Simulation summary

Crystal	Case	Functional	Remark	net growth per cycle (GPC) of Co at 300 °C [atoms/nm²]	net growth per cycle (GPC) of Si at 300 °C [atoms/nm²]
Co(acac)3/SiH₂Cl₂ thermal ALD process for CoSi on CoSi(100) with mixed Co/Si termination	doses: 10 Pa for 2 s then 100 Pa for 10 s, with 5 s purges, acac: acetylacetonate	a mean-field microkinetic model on optB88-vdW//rev-vdW-DF2 (worse than guessing on published processes)	this model missed its lab check; the model has no sink for the precursor's carbon, so any that stays limits growth; some by-products' volatility is assumed; no growth of CoSi, with solid C favoured; that may be false, as this functional puts deposition too far uphill	0.0069	0.014